Simulation summary

Crystal, Space group, Functional, Remark, Result
RbCeTe2, "R-3m, no. 166", r²SCAN+rVV10, -, maximum on-site magnetic moment 1.04 μB; μ_0M_s 0.00 T; energetic preference for ferromagnetism over the lowest-lying alternative ordering -1 meV per magnetic atom
NiAlW2O8, "P1, no. 1", r²SCAN+U, -, maximum on-site magnetic moment 1.66 μB; μ_0M_s 0.00 T; energetic preference for ferromagnetism over the lowest-lying alternative ordering -38 meV per magnetic atom
Ca3Cu12FeSn16O48, "Cm, no. 8", HSE06, the magnetic order is undecided, maximum on-site magnetic moment 3.46 μB; μ_0M_s 0.10 T; energetic preference for ferromagnetism over the lowest-lying alternative ordering -1 meV per magnetic atom
Sc2MnFe3, R-3m, r2SCAN, -, maximum on-site magnetic moment 3.02 μB; μ_0M_s 0.00 T; magnitude of the spin polarization at the Fermi level 0.00 %; energetic preference for ferromagnetism over the lowest-lying alternative ordering -9 meV per magnetic atom